First-principles data

non-crystalline Ga₂O₃, Ga atom (bonded to 4 O; 3.78 Å from the defect) at interstitial H (charge -1; as a hydroxyl; nearest metals Ga at 2.5 Å, Ga at 2.6 Å, Ga at 2.6 Å, Ga at 2.7 Å and Ga at 3.0 Å) | r2SCAN (remark: such values missed their lab check; a learned potential made the glass; metals trap two of the electrons, and in HSE06 such forms are almost never as stable as charge +1) | quadrupole coupling C_Q of ⁷¹Ga -10.2 MHz | field-gradient asymmetry η 0.28
a-InGaZnO (In:Ga:Zn = 2:3:1), Ga atom (bonded to 5 O; 2.37 Å from the defect) at interstitial H (charge +1; as a hydroxyl; nearest metals Ga at 2.4 Å, Ga at 2.7 Å, In at 2.7 Å, Zn at 2.8 Å and Ga at 2.9 Å) | r2SCAN (remark: such values missed their lab check; a learned potential made the glass) | quadrupole coupling C_Q of ⁷¹Ga 14.8 MHz | field-gradient asymmetry η 0.62
a-InGaZnO (In:Ga:Zn = 2:2:1), Ga atom (bonded to 4 O at 1.83 to 1.88 Å), defect-free, quenched sample 6 | LAK on r²SCAN geometries (remark: such values missed their lab check; a learned potential made the glass) | quadrupole coupling C_Q of ⁷¹Ga -12.7 MHz
amorphous InGaZnO4 of low density (5.53 g/cm³), Ga atom (bonded to 5 O; 3.72 Å from the defect) at an O vacancy (charge 0; the missing O was bonded to 1 In and 2 Ga; nearest metals Ga at 1.6 Å, In at 1.7 Å, Ga at 2.5 Å, Zn at 3.0 Å and Ga at 3.5 Å) | HSE06 on r²SCAN geometries (remark: such values missed their lab check; a learned potential made the glass) | quadrupole coupling C_Q of ⁷¹Ga -19.5 MHz
a-InGaZnO (In:Ga:Zn = 1:3:2), Ga atom (bonded to 4 O at 1.83 to 1.89 Å), defect-free, quenched sample 4 | HSE06 on r²SCAN geometries (remark: such values missed their lab check; a learned potential made the glass) | quadrupole coupling C_Q of ⁷¹Ga 14.4 MHz
a-InGaZnO (In:Ga:Zn = 3:1:2), Ga atom (bonded to 4 O; 3.94 Å from the defect) at an O vacancy holding two H (charge +2; as one H on metal and a hydroxyl; the missing O was bonded to 1 In, 1 Ga and 2 Zn; nearest metals Zn at 1.7 Å, Ga at 2.0 Å, Zn at 2.1 Å, In at 3.0 Å and Ga at 3.4 Å) | LAK on r²SCAN geometries (remark: such values missed their lab check; a learned potential made the glass; includes a lasting rearrangement of the glass) | quadrupole coupling C_Q of ⁷¹Ga -18.4 MHz
a-InGaZnO (In:Ga:Zn = 1:2:1), Ga atom (with a share of the trapped electrons; neighbours O at 1.84, 1.86 and 1.99 Å; nearest metal Ga at 2.47 Å; 1.64 Å from the defect) at an O vacancy (charge 0; the missing O was bonded to 3 Ga; nearest metals Ga at 1.6 Å, Ga at 1.6 Å, Ga at 2.4 Å, Ga at 3.2 Å and Zn at 3.4 Å) | r2SCAN (remark: such values missed their lab check; a learned potential made the glass) | quadrupole coupling C_Q of ⁷¹Ga 23.3 MHz | field-gradient asymmetry η 0.48
a-InGaZnO (In:Ga:Zn = 2:1:2), Ga atom (bonded to 4 O; to 5 O without the defect; 3.04 Å from the defect) at interstitial H (charge -1; as a hydroxyl; nearest metals Zn at 2.5 Å, In at 2.7 Å, Ga at 2.7 Å, Ga at 2.9 Å and Ga at 3.0 Å) | LAK on r²SCAN geometries (remark: such values missed their lab check; a learned potential made the glass; it may ionize in a larger cell; metals trap two of the electrons, and in HSE06 such forms are almost never as stable as charge +1; includes a lasting rearrangement of the glass) | quadrupole coupling C_Q of ⁷¹Ga 31.3 MHz
a-InGaZnO (In:Ga:Zn = 2:1:3), Ga atom (bonded to 4 O at 1.85 to 1.86 Å), defect-free, quenched sample 1 | LAK on r²SCAN geometries (remark: such values missed their lab check; a learned potential made the glass) | quadrupole coupling C_Q of ⁷¹Ga -5.5 MHz
a-InGaZnO (In:Ga:Zn = 5:1:6), Ga atom (bonded to 4 O; 3.18 Å from the defect) at interstitial H (charge +1; as a hydroxyl; nearest metals Zn at 2.5 Å, In at 2.6 Å, In at 2.7 Å, In at 3.1 Å and Ga at 3.2 Å) | LAK on r²SCAN geometries (remark: such values missed their lab check; a learned potential made the glass) | quadrupole coupling C_Q of ⁷¹Ga 15.3 MHz
a-InGaZnO (In:Ga:Zn = 4:2:3), Ga atom (bonded to 4 O; to 5 O without the defect; 2.05 Å from the defect) at an O vacancy (charge +2; the missing O was bonded to 2 In, 1 Ga and 1 Zn; nearest metals Ga at 2.0 Å, In at 2.1 Å, In at 2.5 Å, Zn at 2.6 Å and Zn at 3.2 Å) | LAK on r²SCAN geometries (remark: such values missed their lab check; a learned potential made the glass) | quadrupole coupling C_Q of ⁷¹Ga 15.4 MHz
a-InGaZnO (In:Ga:Zn = 10:1:1), Ga atom (with a share of the trapped electrons; neighbours O at 1.85 and 1.86 Å; nearest metal In at 2.90 Å; 2.86 Å from the defect) at an O vacancy holding one H (charge -1; as H on metal; the missing O was bonded to 3 In; nearest metals In at 2.1 Å, In at 2.2 Å, In at 2.4 Å, Ga at 2.9 Å and In at 3.5 Å) | r2SCAN (remark: such values missed their lab check; a learned potential made the glass; it may ionize in a larger cell; metals trap two of the electrons, and in HSE06 such forms are almost never as stable as charge +1; includes a lasting rearrangement of the glass) | quadrupole coupling C_Q of ⁷¹Ga 52.4 MHz | field-gradient asymmetry η 0.05